Calculated properties

amorphous ternary oxide containing indium and zinc in a mole ratio of 1 to 5, O atom (bonded to 4 Zn at 1.93 to 2.07 Å), defect-free, quenched sample 2 by r²SCAN with semicore states (remark: such values missed their lab check; a learned potential made the glass) → quadrupole coupling C_Q of ¹⁷O -1.39 MHz
amorphous InGaZnO_x (In/Ga/Zn molar ratio 4/1/1), O atom (bonded to 2 Ga and 1 Zn; 3.63 Å from the defect) at interstitial H (charge -1; as H on metal; nearest metals Zn at 1.7 Å, Ga at 1.7 Å, Zn at 2.3 Å, Zn at 2.7 Å and Ga at 3.1 Å) by HSE06 on r²SCAN geometries (remark: such values missed their lab check; a learned potential made the glass; usually not the lowest form at this charge) → quadrupole coupling C_Q of ¹⁷O 5.81 MHz
amorphous InGaZnO_x (In/Ga/Zn molar ratio 5/1/6), O atom (bonded to 1 In and 3 Zn; 2.53 Å from the defect) at an O vacancy (charge +2; the missing O was bonded to 1 In and 3 Zn; nearest metals Zn at 2.0 Å, In at 2.3 Å, Zn at 2.4 Å, Zn at 2.5 Å and In at 3.6 Å) by r2SCAN meta-GGA (remark: such values missed their lab check; a learned potential made the glass) → quadrupole coupling C_Q of ¹⁷O 4.00 MHz, field-gradient asymmetry η 0.25
amorphous ternary oxide containing gallium and zinc in a mole ratio of 1 to 2, O atom (bonded to 2 Ga and 1 Zn; 3.06 Å from the defect) at an O vacancy (charge 0; the missing O was bonded to 2 Ga and 2 Zn; nearest metals Ga at 1.6 Å, Ga at 1.7 Å, Zn at 2.6 Å, Zn at 2.8 Å and Zn at 3.3 Å) by r2SCAN meta-GGA (remark: such values missed their lab check; a learned potential made the glass; includes a lasting rearrangement of the glass) → quadrupole coupling C_Q of ¹⁷O 5.40 MHz, field-gradient asymmetry η 0.39
amorphous InGaZnO$_{4}$ with a low mass density of 5.24 g cm⁻³, O atom (bonded to 2 In, 1 Ga and 1 Zn; 3.96 Å from the defect) at interstitial H (charge +1; as a hydroxyl; nearest metals Zn at 2.4 Å, In at 2.5 Å, In at 2.7 Å, In at 2.7 Å and Zn at 3.6 Å) by HSE06 on r²SCAN geometries (remark: such values missed their lab check; a learned potential made the glass) → quadrupole coupling C_Q of ¹⁷O 2.48 MHz
amorphous ternary oxide containing indium and gallium in a mole ratio of 1 to 2, O atom (bonded to 2 In and 1 Ga at 1.84 to 2.21 Å) (the higher in coupling of 2 such), defect-free, quenched sample 2 by LAK on r²SCAN geometries (remark: such values missed their lab check; a learned potential made the glass) → quadrupole coupling C_Q of ¹⁷O 4.82 MHz
amorphous InGaZnO_x (In/Ga/Zn molar ratio 5/1/3), O atom (bonded to 4 In; 3.86 Å from the defect) at an O vacancy (charge +2; the missing O was bonded to 3 In and 1 Ga; nearest metals In at 2.3 Å, In at 2.3 Å, Ga at 2.5 Å, In at 2.6 Å and In at 3.4 Å) by r2SCAN meta-GGA (remark: such values missed their lab check; a learned potential made the glass) → quadrupole coupling C_Q of ¹⁷O 2.79 MHz, field-gradient asymmetry η 0.65
amorphous InGaZnO_x (In/Ga/Zn molar ratio 1/1/4), O atom (bonded to 2 In and 2 Zn; 2.83 Å from the defect) at an O vacancy holding one H (charge +1; as H on metal; the missing O was bonded to 1 In and 3 Zn; nearest metals Zn at 1.9 Å, Zn at 1.9 Å, Zn at 1.9 Å, In at 2.4 Å and Zn at 3.4 Å) by LAK on r²SCAN geometries (remark: such values missed their lab check; a learned potential made the glass) → quadrupole coupling C_Q of ¹⁷O -3.35 MHz
amorphous InGaZnO_x (In/Ga/Zn molar ratio 2/2/1), O atom (bonded to 2 Ga and 1 Zn; to 1 In, 2 Ga and 1 Zn without the defect; 3.34 Å from the defect) at interstitial H (charge +1; as a hydroxyl; nearest metals Ga at 2.4 Å, Ga at 2.4 Å, In at 2.9 Å, In at 3.1 Å and Ga at 3.1 Å) by r2SCAN meta-GGA (remark: such values missed their lab check; a learned potential made the glass) → quadrupole coupling C_Q of ¹⁷O 4.47 MHz, field-gradient asymmetry η 0.44
amorphous InGaZnO_x (In/Ga/Zn molar ratio 1/3/6), O atom (bonded to 1 Ga and 2 Zn; 2.73 Å from the defect) at an O vacancy (charge 0; the missing O was bonded to 2 Ga and 1 Zn; nearest metals Ga at 1.3 Å, Ga at 1.7 Å, Zn at 2.3 Å, Ga at 3.1 Å and Zn at 3.1 Å) by HSE06 on r²SCAN geometries (remark: such values missed their lab check; a learned potential made the glass) → quadrupole coupling C_Q of ¹⁷O 5.82 MHz
amorphous InGaZnO_x (In/Ga/Zn molar ratio 4/2/3), O atom (bonded to 2 In and 2 Zn at 1.92 to 2.35 Å), defect-free, quenched sample 4 by LAK on r²SCAN geometries (remark: such values missed their lab check; a learned potential made the glass) → quadrupole coupling C_Q of ¹⁷O 4.20 MHz
amorphous ternary oxide containing indium and zinc in a mole ratio of 1 to 3, O atom (bonded to 2 In and 2 Zn; 3.25 Å from the defect) at an O vacancy holding one H (charge +1; as H on metal; the missing O was bonded to 1 In and 3 Zn; nearest metals Zn at 1.9 Å, Zn at 2.0 Å, In at 2.3 Å, Zn at 2.4 Å and Zn at 3.1 Å) by r2SCAN meta-GGA (remark: such values missed their lab check; a learned potential made the glass; the sign means little, as η is near 1) → quadrupole coupling C_Q of ¹⁷O 1.44 MHz, field-gradient asymmetry η 0.93